crystal  space group  case  method  remark  result
Ge  #227  O_Ge at the (111) intrinsic stacking fault, net charge 0 e  r2SCAN (VASP)  -  Bader charge on O at the site closest to the fault plane -1.2 e; closest oxygen–germanium contact at the position nearest the plane of the fault 1.859 Å; off-center displacement of O at the site closest to the fault plane 0.91 Å; Bader charge of O far from the fault -1.2 e; distance from O to its nearest Ge neighbor in the bulk-like region far from the fault 1.855 Å; O off-site displacement (far from the fault plane) 0.96 Å
amorphous Al2O3 bearing 7.2 OH groups per square nanometer  -  surface O atom (bonded to 2 Al; 2.7 Å below the adsorbate-free surface's top heavy atom) beside reacted OH (turned into H2O (with H from the slab, on Al)), at a coverage of 0.90/nm²  r2SCAN on r2SCAN+rVV10 geometries  one small patch, and a learned potential made the glass; the surface is metastable, as it has a lower form; other products may be lower; less sure, as electrons probably drifted into a level that the hole pulls down  q_Bader(O) with the core hole (hole charge included) -0.89 e; local spin magnetic moment on O in the core-hole state 0.06 μB
clean c-TaN(100) with a distorted structure  -  O atom (in ClMoO2; bonded to Mo, and to Ta of the surface; one of 2 alike) of the adsorbed product of the step MoO2Cl2 → MoO2Cl* + Cl*, at a coverage of 0.65/nm²  r2SCAN on r2SCAN+rVV10 geometries  the thin slab distorts; the surface is metastable, as it has a lower form; the program warned about the relaxation's electronic state; the product may have lower forms  Bader charge on O in the ground state -1.08 e; q_Bader(O) with the core hole (hole charge included) -0.72 e; change in adsorbate Bader electron population from the ground state to the core-hole state (overestimates electron transfer) 0.79; range (max − min) of O 1s shifts over like atoms in the initial-state approximation 0.23 eV
bixbyite In2O3  -  Ti-N pair (TiIn–NO), defect charge +2, In site with CN = 6, host d(In–O) = 2.13–2.23 Å  r²SCAN  -  Bader charge of one O atom 4.4 Å from the defect center -1.27 e; Bader charge of one O atom 4.6 Å from the defect center -1.27 e
hydroxylated (-111) face of monoclinic-phase ZrO2 bearing 4.5 bridging OH groups per square nanometer  -  surface O atom (bonded to 3 Zr, and to Cl of the adsorbate; 0.9 Å below the adsorbate-free surface's top heavy atom) beside intact adsorbed ClF3, at a coverage of 0.75/nm²  r2SCAN on r2SCAN+rVV10 geometries  at best metastable, as a reacted form is lower  Bader charge on O in the ground state -1.09 e; q_Bader(O) with the core hole (hole charge included) -0.72 e
amorphous SiO2 bearing 4.1 OH groups per square nanometer  -  surface O atom (bonded to Si, and to B of the adsorbate; 0.5 Å below the adsorbate-free surface's top heavy atom; one of 2 alike) beside the adsorbed product of the step O-H* + O-B(OH)2* → (O)2B(OH)* + H2O (earlier: BCl3 binds at O-H and loses Cl as HCl, then H2O replaces the grafted group's Cl with OH, releasing HCl (twice)), at a coverage of 0.69/nm²  r2SCAN on r2SCAN+rVV10 geometries  one small patch, and a learned potential made the glass; the surface is metastable, as it has a lower form; the product may have lower forms  Bader charge on O in the ground state -1.60 e; q_Bader(O) with the core hole (hole charge included) -0.88 e; range (max − min) of O 1s shifts over like atoms in the initial-state approximation 0.26 eV
monoclinic HfO2  -  Ti-Sn pair (TiHf–SnHf), charge 0, atom: O with 1 Sn at 2.02 Å, 1 Hf at 2.04 Å and 1 Ti at 2.05 Å, 2.0 Å from the defect  r²SCAN  -  ground-state Bader charge of O -1.24 e; Bader charge difference Δq of O (defective minus pristine crystal) 0.05 e
bare Pnma-NiSi(010) (shortest cell edge along b)  -  O atom (bonded to C, and to Si of the surface) of intact adsorbed Cr(CO)6, at a coverage of 0.89/nm²  r2SCAN on r2SCAN+rVV10 geometries  the thin slab distorts; the surface is metastable, as it has a lower form; at best metastable, as a reacted form is lower  Bader charge on O in the ground state -1.40 e; q_Bader(O) with the core hole (hole charge included) -0.86 e; change in adsorbate Bader electron population from the ground state to the core-hole state (overestimates electron transfer) 0.69
F- and NH-terminated amorphous Si3N4 (4.3 and 4.3 per nm², respectively)  -  O atom (in C2H3O2; bonded to C, and to Si of the surface) of reacted acetic acid (split into C2H3O2 (on Si) and H (on N)), at a coverage of 0.86/nm²  r2SCAN on r2SCAN+rVV10 geometries  one small patch, and a learned potential made the glass; the surface is metastable, as it has a lower form; other products may be lower  Bader charge on O in the ground state -1.38 e; q_Bader(O) with the core hole (hole charge included) -0.80 e; change in adsorbate Bader electron population from the ground state to the core-hole state (overestimates electron transfer) 0.16
rhombohedral perovskite LaAlO3  -  Ca at the La position (CaLa), charge -1, atom: O with 2 Al at 1.89 Å, 1 Ca at 2.50 Å and 3 La at 2.65 to 2.86 Å, 2.5 Å from the defect  r²SCAN  -  ground-state Bader charge of O -1.58 e; Bader charge difference Δq of O (defective minus pristine crystal) -0.03 e
wurtzite ZnO  P63mc  Cu on Zn's site next to Ga on Zn's site, charge 0, atom: O with 1 Ga at 1.83 Å, 2 Zn at 1.97 Å and 1 Cu at 2.38 Å, 1.8 Å from the defect  r²SCAN  -  ground-state Bader charge of O -1.27 e; Bader charge difference Δq of O (defective minus pristine crystal) 0.00 e
Nb2N  #162  O at a vacancy trap on the Nb sublattice, oxygen with 5 Nb and 2 N in its coordination shell  r²SCAN  -  partial charge on oxygen from Bader analysis -1.31 e; QTAIM atomic basin volume of O 10.0 Å3
HfZrO4  #7  N-La pair (NO–LaHf), polar orthorhombic phase, Hf and Zr in alternate (001) planes, charge +2, on the O site with 2 Hf at 2.12 to 2.24 Å and 2 Zr at 2.15 to 2.26 Å, atom: O with 1 Hf at 2.08 Å, 2 Zr at 2.12 to 2.22 Å, 1 La at 2.48 Å and 1 N at 2.66 Å, 2.5 Å from the defect  r²SCAN  -  ground-state Bader charge of O -1.33 e; Bader charge difference Δq of O (defective minus pristine crystal) 0.01 e
hydroxylated hexagonal La2O3(0001) (10.0 OH/nm²)  -  O atom (in CHO2; bonded to C, and to La of the surface; accepting 3 H bonds from O) of reacted HCOOH (split into CHO2 (on La) and H (on O)), at a coverage of 0.83/nm²  r2SCAN on r2SCAN+rVV10 geometries  one of several forms of this termination; the surface is metastable, as it has a lower form; other products may be lower; a little less sure, as it converged slowly  q_Bader(O) with the core hole (hole charge included) -0.74 e; change in adsorbate Bader electron population from the ground state to the core-hole state (overestimates electron transfer) 0.15
pristine Rh(111)  -  O atom (bonded to 3 Rh of the surface) of the adsorbed product of the step OMe* → O* + CH3* (earlier: OMe is adsorbed alone), at a coverage of 1.01/nm²  r2SCAN on r2SCAN+rVV10 geometries  the product may have lower forms  Bader charge on O in the ground state -0.76 e; q_Bader(O) with the core hole (hole charge included) -0.62 e; change in adsorbate Bader electron population from the ground state to the core-hole state (overestimates electron transfer) 0.88
rocksalt MgO  -  Ti-Na pair (TiMg–NaMg), charge +1, atom: O with 1 Ti at 1.93 Å, 4 Mg at 2.06 to 2.31 Å and 1 Na at 2.24 Å, 1.9 Å from the defect  r²SCAN  -  ground-state Bader charge of O -1.47 e; Bader charge difference Δq of O (defective minus pristine crystal) 0.20 e